{"formula": "4H-SiC", "case": "sulfur–vacancy complex (SC–VSi), 4H polytype, charge +1, spin 3/2, on the hexagonal site of Si and the quasi-cubic site of C, about Cs symmetry, nucleus: Si with 4 C at 1.85 to 1.89 Å, 1.85 Å from the atom with the most spin, mean of 2 alike", "xc": "r2SCAN on HSE06 geometries", "remark": "a state with opposed spins is lower; the ground state is unsure; the isotropic part lacks core polarization", "isotropic hyperfine interaction with the ²⁹Si nucleus [MHz]": 10.9, "²⁹Si dipolar hyperfine coupling T (A∥ = a_iso + 2T) [MHz]": 0.15}
{"formula": "yttrium and vanadium co-doped ZrO2, antipolar orthorhombic phase (Pbca), at 6.25% and 6.25% of cation sites, respectively", "case": "stress-free, one quasi-random Zr28Y2V2O64 cell", "xc": "r2SCAN+rVV10", "unit-cell volume per cation site [Å3]": 33.51}
{"formula": "3C-SiC crystal (F-43m) with 1.5×10²¹ vanadium atoms per cubic centimeter incorporated on 3.12% of its silicon sites", "case": "periodic array of neutral dopants, at the undoped r2SCAN lattice, site symmetry -42m, no spin-orbit coupling", "xc": "DFT-r2SCAN", "remark": "not checked against measurements; another form is close in energy, and other methods may prefer it", "centre energy of the second-lowest majority-spin V d band in the conduction band relative to E_v [eV]": 3.08, "bottom of the second-lowest majority-spin vanadium d level in the conduction band above the valence band edge [eV]": 2.33, "maximum energy of the second-lowest majority-spin V d level within the conduction band above the VBM [eV]": 4.05, "occupied fraction of the second-lowest majority-spin V d-like level in the CB [%]": 0.0, "localisation on V of the next-to-lowest majority-spin V d level in the conduction band [%]": 46}
{"formula": "amorphous SiBCN (hydrogen content 8 at.%, cell composition Si28B24N54C8H10)", "case": "reaction B-N + CH3OH → B-OCH3 + H-N of one molecule with one B-N bond, at one 1.45 Å bond picked for a low transition state, with the attacked B bonded to 3 N, and the leaving N to 1 H and 2 B at angles of 104° and 118° to the bond, at the transition state", "xc": "r2SCAN+rVV10", "remark": "the glass is a bond-switching model; the attacked bond doesn't fully break", "imaginary vibrational frequency with the remaining glass atoms frozen [1/cm]": 410, "r(B_attacked–N_leaving) [Å]": 1.50, "d(B–O) between the attacked atom and the O from the molecule [Å]": 1.61, "distance between the O of the molecule and the transferred H [Å]": 1.15, "d(N_leaving–H_transferred) [Å]": 2.17}
{"formula": "α-cristobalite SiO2(101) with 4.9 single silanols per nm²", "case": "etch step (*O)SiF3 + ClF3(g) → *OClF2 + SiF4(g) (ClF3 breaking the last Si-O back bond; once the site has reacted with 2 HF), 1.63 nm² cell", "xc": "HSE06-D3(BJ)//r2SCAN+rVV10 with a ωB97M-V cluster correction", "remark": "r2SCAN+rVV10 missed its lab check on barriers; a higher saddle may lie on the way; a lower path may exist; the saddle covers only a later part of the step", "activation barrier relative to the adsorbed reactants [eV]": 0.89, "transition state energy E_TS referenced to the free reactants [eV]": 0.52, "largest forward energy span between any two states of the reaction profile, including desorption [eV]": 0.89}
{"formula": "silicon-rich a-SiN:H ([H] = 13 at.%, cell composition Si52N56H16)", "case": "reaction Si-N + HBr → Si-Br + H-N of one molecule with one Si-N bond, at one 1.74 Å bond picked for a low transition state and for a low product, with the attacked Si bonded to 2 N and 2 Si, and the leaving N to 1 H and 2 Si at angles of 113° and 138° to the bond", "xc": "transition-state theory on r2SCAN+rVV10", "remark": "not checked against measurements; the glass is a bond-switching model; the attacked bond doesn't fully break; no tunnelling or back reaction", "log10 of the attempt frequency in s⁻¹ at 900 °C, including the zero-point energy factor": 12.4}
{"formula": "aqueous cleavage of the Si-O bond of Si(NH2)2(OH)-OSiH3 (a cluster model of silicon oxynitride) by HO2⁻ (keeping its O-O bond)", "case": "3 further explicit waters, etchant at 1 mol/L, associative path", "xc": "PBE0-D3(BJ)/SMD//B3LYP-D4", "remark": "this method missed its lab check; the change with temperature is unreliable; probably overstates the barrier, as another protonated group would leave first", "log10 of the pseudo-first-order Eyring rate constant per bond in s⁻¹ at 80 °C and 1 mol/L etchant": 3.5}
{"formula": "lattice diffusion of Cl in Rh", "xc": "RPBE", "remark": "the same calculation in r2SCAN missed its lab check", "Cl_Rh–V_Rh pair migration barrier [eV]": 2.13, "migration barrier of the Cl interstitial or interstitialcy [eV]": 1.23}
{"formula": "COOH* on Br-precovered Mo(321), 6.3 Br nm⁻²", "case": "1.11 nm² cell", "xc": "RPBE//rev-vdW-DF2", "remark": "the same calculation in rev-vdW-DF2 missed its lab check on clean surfaces", "formation energy taking H2O(g), CH4(g) and H2(g) as reference states [eV]": 2.32, "weakening of adsorption relative to the clean surface (positive if weaker) [eV]": 1.10}
{"formula": "substitutional F at the O site in a-InGaZnO with In:Ga:Zn = 1:4:1", "case": "mean over sites", "xc": "DD-PBE0", "remark": "a learned potential made the glass; not checked against measurements; a lower hop is often missed; one hop doesn't show how mobile it is", "minimum F jump barrier, charge state +1 [eV]": 1.60}
{"formula": "In at the Mo(110)/β-Si3N4(0001) coincidence interface", "case": "one solute atom per 1.05 nm², matched at 15:2 surface cells, rotated by 19.5°, Si3N4 strained by 3.6% and 1.5%", "xc": "DFT-r2SCAN", "remark": "not checked against measurements; an idealized interface, with no sites tried inside the Si3N4; the fracture surfaces are metastable; the parted face has a broken bond, near which the guest sits; includes a transfer of charge that parted faces wouldn't have", "ΔE_seg (free surface) for a solute moving from a bulk Mo substitutional site onto the Si3N4 fracture surface, negative if bound [eV]": -2.54}
{"formula": "amorphous phase of HfAl2O5", "case": "reaction Al-O + H2 → Al-H + H-O of one molecule with one Al-O bond, at one 1.79 Å bond picked as typical, with the attacked Al bonded to 4 O, and the leaving O to 1 Al and 2 Hf at angles of 120° and 128° to the bond, at the transition state", "xc": "r2SCAN+rVV10", "remark": "a learned potential made the glass; other bonds change too; the attacked bond doesn't fully break", "Bader charge on the attacked Al atom [e]": 2.49, "Bader charge q(O) of the leaving atom [e]": -1.38, "AIM charge on the attacking hydrogen atom from the reactant molecule [e]": -0.64, "Bader charge on the transferred H atom [e]": 0.51}
{"formula": "Cl-for-O substitution in amorphous In-Zn oxide with 1 In to every 5 Zn", "case": "mean over sites", "xc": "DFT-HSE06", "remark": "a learned potential made the glass; not checked against measurements; a lower hop is often missed; one hop doesn't show how mobile it is; the sites that gave a value needn't be typical", "minimum Cl jump barrier, charge state +1 [eV]": 1.23}
{"formula": "aqueous cleavage of the Si-B bond of SiH2(OH)-BH3⁻ (a cluster model of boron-doped silicon) by F⁻ with NH4⁺", "case": "3 further explicit waters, etchant at 1 mol/L, its parts already together, direct path with no adduct", "xc": "r2SCAN-D4/SMD//B3LYP-D4", "remark": "this method missed its lab check", "ΔG of the product complex vs. separated reactants (25 °C) [kJ/mol]": -67.9}
{"formula": "bare zinc-blende ZnS(110)", "case": "etch step *SH + *SH → *S + H2S(g) (H2S forming from SH and a neighbouring SH; once the site has reacted with 2 HF), 1.22 nm² cell", "xc": "ωB97M-V//r2SCAN+rVV10", "remark": "not checked against measurements", "E_des(product) [eV]": 0.66}
{"formula": "cubic NaCl", "sg": "Fm-3m", "case": "in tension along [110], other stresses relaxed", "xc": "DFT-r2SCAN", "remark": "past the first instability in r2SCAN", "strain energy at 28.7% tensile strain [meV/atom]": 140.5, "strain energy at 30% tensile strain [meV/atom]": 149.6, "strain energy at 32.5% tensile strain [meV/atom]": 167.7, "strain energy at 35% tensile strain [meV/atom]": 185.7, "strain energy at 37.5% tensile strain [meV/atom]": 203.6}
{"formula": "aqueous [MoO2(C2HO4)2(C2O4)]²⁻", "case": "distorted octahedral, singlet, ligand bound by 4 carboxyl O, protonated at carboxyl O ×2; ligand, in any protonation state: oxalate", "xc": "B3LYP-D4/C-PCM with no outer waters", "O–H bond length for the most positively charged H [Å]": 0.982, "zero-point energy correction [kJ/mol]": 283.8, "co-ordination number of the molybdenum centre": 6}
{"formula": "shorted capacitor of tetragonal (P4mm) PbZr0.5Ti0.5O3 (001) between Ru(0001) electrodes", "case": "11 cation planes thick, ending in (Zr,Ti)O2, ordered alloy, hcp Ru strained to fit the film, abrupt single-domain model", "xc": "LDA on r2SCAN+rVV10 geometries", "remark": "not checked against measurements", "electric field across the film thickness (negative when opposing the polarisation) [MV/cm]": -1.2}
{"formula": "amorphous-phase HfF4", "case": "ligand transfer F* + Al(C2H5)3 → C2H5* + AlF(C2H5)2, which hands C2H5 to a top Hf atom (originally bonded to 6 F), 1.39 nm² cell", "xc": "r2SCAN+rVV10", "remark": "not checked against measurements; one site of one small amorphous model", "E_ads before reaction (negative = bound) [eV]": -1.52, "reaction energy from the separated reactants to the separated products [eV]": 0.15, "final-state energy before desorption, relative to the separated reactants [eV]": -1.88, "E_des(product) [eV]": 2.04}
{"formula": "Si(100)-(2×1), with one F on each dimer atom", "case": "F atom (in C5H2F6O2; bonded to C; F-C 1.33 Å; one of 3 alike) of reacted hexafluoroacetylacetone (enol) (inserted into a surface Si-Si bond), coverage 0.85 per nm²", "xc": "r2SCAN+rVV10", "remark": "other products may be lower", "perpendicular height above the outermost heavy atom of the adsorbate-free substrate [Å]": 1.3}
{"formula": "MgO", "sg": "Fm-3m", "case": "Li on Mg's site, charge 0, spin 1/2, about C4v symmetry, nucleus: Li with 6 O at 1.97 to 2.30 Å, part of the defect, 2.3 Å from the atom with the most spin", "xc": "DFT-HSE06", "remark": "HSE06, which gave the structure, may spread the hole too far", "smallest-magnitude principal value of the ⁷Li hyperfine tensor [MHz]": -2.16, "intermediate-magnitude principal component of the ⁷Li HFC tensor [MHz]": -7.74, "⁷Li principal hyperfine coupling constant of largest magnitude [MHz]": -7.74}
{"formula": "ordered Hf0.5Zr0.5O2", "sg": "Pc", "case": "strontium–yttrium complex (SrHf–YHf), polar orthorhombic phase, Hf and Zr in alternate (001) planes, charge 0, spin 1/2, about C1 symmetry, nucleus: Zr with 7 O at 2.08 to 2.30 Å, 2.11 Å from the atom with the most spin", "xc": "PBEsol on HSE06 geometries", "remark": "a lower, rearranged state exists", "quadrupolar coupling constant of ⁹¹Zr [MHz]": -33.2, "site spin magnetisation (Voronoi-cell integration) [electrons]": -0.010}
{"formula": "pristine (110) facet of Ta", "case": "ordered monolayer of the phosphonic acid C12H11O3P (R-PO(OH)2 → RPO3H* + ½ H2, R = biphenyl-4-yl), 5.21 molecules per nm², 2 per cell", "xc": "rev-vdW-DF2", "remark": "not checked against measurements; a proton has passed between the heads, so the equation gives their average form", "average reaction energy per adsorbate (uncoated surface and gas as reference, negative = favourable) [eV]": -3.09, "ΔE_rxn per unit area (vs uncoated surface + gas, negative if exothermic) [eV/nm²]": -16.1}
{"formula": "NH3-facilitated water attack on cluster-modeled AlN (Al(OH)2(H2O)-NHAl(OH)2(H2O)) with Al-N bond rupture in an aqueous medium", "case": "3 further explicit waters, etchant at 1 mol/L, hydrolysis", "xc": "PBE0-D3(BJ)/SMD//B3LYP-D4", "remark": "this method missed its lab check; the change with temperature is unreliable; the metal has fewer neighbors than in many solids, so may react far more easily than its film; the metal may hold too few waters; ωB97M-V's barriers on metals are below measured ones; forms with a further bridge, which can be much lower, were left out", "log10 of the pseudo-first-order Eyring rate constant per bond in s⁻¹ at 80 °C and 1 mol/L etchant": 5.3}